Calculated properties

When a (11-20) slab of trigonal MgCrF6 (magnesium chromium fluoride) (P312, no. 149) (7.2 Å film) is calculated with r²SCAN, the magnetic moment per atom is 0.2 Bohr magnetons per atom.
When the (11-20) surface of Ru2Co (P-6m2) (7.9 Å film) is calculated with r2SCAN+rVV10, the magnetic moment per atom is 1.0 Bohr magnetons per atom.
We ran GGA-PBEsol on tetragonal Sr2RuCuO6 (strontium ruthenium copper oxide) (I4/m, no. 87) and found that its magnetic moment per atom is 0.2 Bohr magnetons per atom.
We ran GGA-PBEsol on the (110) tetragonal Fe-Co-Al compound FeCo4Al5 surface (P4/mmm, no. 123) (4.0 Å film) and found that its magnetic moment per atom is 0.4 Bohr magnetons per atom.
We ran r²SCAN on monoclinic Fe-Pt-Ni compound FePt2Ni6 (C2/m, no. 12) and found that its magnetic moment per atom is 0.9 Bohr magnetons per atom.
When orthorhombic Ca5Ir3S4O8 (Amm2, no. 38) is calculated with r²SCAN, the magnetic moment per atom is 0.1 Bohr magnetons per atom.
When a (0001)-oriented film of Cr-Mn compound Cr2Mn (about 12 Å thick ({111} on the underlying cubic axes), with Mo for the outermost Cr) is calculated with PBEsol+SOC, the magnetic moment per atom is 0.2 Bohr magnetons per atom.
When the (001) cubic uranium arsenide surface (Fm-3m, no. 225) (8.5 Å film) is calculated with rVV10, the magnetic moment per atom is 1.2 Bohr magnetons per atom.